SrCa2P2 (P-3m1); WC; calculated smallest direct gap: 1.867 eV
Na3SeO4H (P-43m, #215); r²SCAN+D4; calculated smallest direct gap: 3.356 eV
CaTe (P63/mmc), +1.5% uniaxial strain along [1-100], other dimensions held; DD-r²SCANH; calculated smallest direct gap: 3.296 eV
CsKH2I4 (I422), at 1.5 GPa; DD-RSH-CAM; calculated smallest direct gap: 5.931 eV
MgBe2P2 (P-3m1); HSE06; calculated smallest direct gap: 3.519 eV
Cu2GeSSe2 (Cmc21), -1.2% biaxial strain in the (010) plane; LDA (remark: doubtful: the gap is so narrow that the bands may be crossed or inverted); calculated smallest direct gap: 0.150 eV
ordered In0.6Ga0.2Al0.2Sb (Cm, #8); PBE0; calculated smallest direct gap: 1.242 eV
ordered Cd0.4Zn0.6S0.4Se0.6 (R3m, #160), +2% biaxial strain in the (11-20) plane; HSE06; calculated smallest direct gap: 1.532 eV; energy relative to the unstrained cell: 6.421 meV/atom; mean in-plane stress, positive in tension: 2.116 GPa
wolframite NbInO4; GW (G0W0 from r²SCAN); calculated smallest direct gap: 4.958 eV
ZnBeTe2 (P-4m2, #115); GW (G0W0 from r²SCAN); calculated smallest direct gap: 3.014 eV
chalcopyrite CdGeP2 (I-42d); HSE06; calculated smallest direct gap: 1.668 eV [lab value: band gap 1.72 eV (chalcopyrite, 298 K, direct)]
ordered Cd0.4Zn0.6S0.2Se0.8 (R3m, #160), -1.5% biaxial strain in the (11-20) plane; r²SCAN+rVV10; calculated smallest direct gap: 1.332 eV